Simulation summary

monoclinic CuIr2Rh (C2/m, #12) by DFT (r2SCAN) => calculated energy gap 0.00 eV
orthorhombic NpAgKS3 (Cmcm, #63) by DFT (r2SCAN) => K 3p orbital occupancy per atom 6.0, occupied K 3p band center relative to the valence band maximum -13.55 eV, Ag 4d orbital occupancy per atom 9.7, occupied Ag 4d band center relative to the valence band maximum -3.89 eV, Np 6d orbital occupancy per atom 2.3, Np 5f orbital occupancy per atom 4.0
monoclinic Bi2Ga2Au3 (C2/m, #12) by DFT (r2SCAN) => imaginary part of the interband dielectric function at 0.5 eV 58, imaginary part of the interband dielectric function at 0.75 eV 53, imaginary part of the interband dielectric function at 1 eV 60, imaginary part of the interband dielectric function at 1.25 eV 43, imaginary part of the interband dielectric function at 1.5 eV 34, imaginary part of the interband dielectric function at 2 eV 23
monoclinic WAc2N4 (C2/m, #12) by DFT (r2SCAN) => formation energy per atom -1.38 eV atom⁻¹